DFT results

| crystal | system | method | remark | total in-plane IR intensity per cell (both components added) [km/mol] |
|---|---|---|---|---|
| Si(110):H with one H on every atop site | band of the antisymmetric Si-C stretch of CH3 bonded to Si (mixed with the rock of CH3 bonded to Si; one mode per cell) at the reacting site after the step Si-H* + SiMe3(NMe2) → Si-SiMe3* + HNMe2, 1.3 nm² per periodic cell | PBEsol | not checked against measurements; the product may have lower forms; rough, from few k-points | 3.4 |